DFT results

## AgYSeS [P2$_{1}$]
r²SCAN results
elastic constant C$_{46}$: 0.1 GPa

## SrLaAsTe [R3m]
r²SCAN+rVV10 and r²SCAN results
elastic constant C$_{11}$: 92.3 GPa
elastic constant C$_{12}$: 26.2 GPa
elastic constant C$_{13}$: 33.9 GPa
elastic constant C$_{33}$: 79.4 GPa
elastic constant C$_{44}$: 39.3 GPa
elastic constant C$_{14}$: 12.8 GPa

## CuNi2AsO6 [R3]
r²SCAN+U and HSE06 results
elastic constant C$_{15}$: 0.6 GPa

## CuPt-ordered GaAlAs2 [R3m]
r²SCAN results
elastic constant C$_{11}$: 144 GPa
elastic constant C$_{12}$: 43.8 GPa
elastic constant C$_{13}$: 34.8 GPa
elastic constant C$_{33}$: 153 GPa
elastic constant C$_{44}$: 40.6 GPa
elastic constant C$_{14}$: -12.6 GPa

## Fe$_{2}$CaF$_{10}$ [Pc]
r²SCAN+U and HSE06 results
elastic constant C$_{44}$: 21.0 GPa
elastic constant C$_{55}$: 13.4 GPa
elastic constant C$_{66}$: 21.2 GPa
elastic constant C$_{15}$: -0.8 GPa
elastic constant C$_{25}$: 2.1 GPa
elastic constant C$_{35}$: -14.2 GPa

## CsLiSO$_{3}$·2H$_{2}$O [Cm]
r²SCAN results
elastic constant C$_{11}$: 43.5 GPa
elastic constant C$_{12}$: 11.7 GPa
elastic constant C$_{13}$: 16.4 GPa
elastic constant C$_{22}$: 70.8 GPa
elastic constant C$_{23}$: 17.7 GPa
elastic constant C$_{33}$: 39.0 GPa

## FeCuP$_{2}$O$_{7}$ [P1]
PBEsol+U results
elastic constant C$_{44}$: 66.9 GPa
elastic constant C$_{55}$: 72.3 GPa
elastic constant C$_{66}$: 32.8 GPa
elastic constant C$_{15}$: -5.7 GPa
elastic constant C$_{25}$: 22.0 GPa
elastic constant C$_{35}$: 20.2 GPa

## Mn(IO3)2 [P21]
r²SCAN and HSE06 results
elastic constant C$_{46}$: 0.1 GPa

## ZnMgS$_{2}$ [Cm]
r²SCAN results
elastic constant C$_{46}$: -1.0 GPa

## Ge$_{7}$F$_{16}$ [Cc]
r²SCAN+rVV10 and r²SCAN results
elastic constant C$_{11}$: 38.7 GPa
elastic constant C$_{12}$: 11.4 GPa
elastic constant C$_{13}$: 21.2 GPa
elastic constant C$_{22}$: 43.0 GPa
elastic constant C$_{23}$: 12.8 GPa
elastic constant C$_{33}$: 47.3 GPa

## MgCd2O3 [Cc]
r²SCAN results
elastic constant C$_{44}$: 23.8 GPa
elastic constant C$_{55}$: 21.3 GPa
elastic constant C$_{66}$: 32.5 GPa
elastic constant C$_{15}$: 17.9 GPa
elastic constant C$_{25}$: -12.9 GPa
elastic constant C$_{35}$: 1.3 GPa

## NbCu$_{2}$KS$_{4}$ [Ama2]
r²SCAN results
elastic constant C$_{11}$: 41.7 GPa
elastic constant C$_{12}$: 12.8 GPa
elastic constant C$_{13}$: 10.0 GPa
elastic constant C$_{22}$: 33.2 GPa
elastic constant C$_{23}$: 11.2 GPa
elastic constant C$_{33}$: 91.6 GPa

## AlBiBa$_{2}$Se$_{5}$ [Cmc2$_{1}$]
r²SCAN+rVV10 and r²SCAN results
elastic constant C$_{11}$: 84.5 GPa
elastic constant C$_{12}$: 26.2 GPa
elastic constant C$_{13}$: 33.0 GPa
elastic constant C$_{22}$: 57.1 GPa
elastic constant C$_{23}$: 31.6 GPa
elastic constant C$_{33}$: 53.7 GPa

## Ti$_{2}$Ba$_{3}$O$_{7}$ [Fmm2]
r²SCAN results
elastic constant C$_{11}$: 219 GPa
elastic constant C$_{12}$: 76.1 GPa
elastic constant C$_{13}$: 9.9 GPa
elastic constant C$_{22}$: 204 GPa
elastic constant C$_{23}$: 74.3 GPa
elastic constant C$_{33}$: 186 GPa

## LiAlGe [F-43m]
r²SCAN results
elastic constant C$_{11}$: 133 GPa
elastic constant C$_{12}$: 27.5 GPa
elastic constant C$_{44}$: 63.0 GPa

## N$_{2}$O$_{3}$ [P2$_{1}$2$_{1}$2$_{1}$]
r²SCAN+rVV10 and r²SCAN results
elastic constant C$_{44}$: 7.1 GPa
elastic constant C$_{55}$: 2.6 GPa
elastic constant C$_{66}$: 5.3 GPa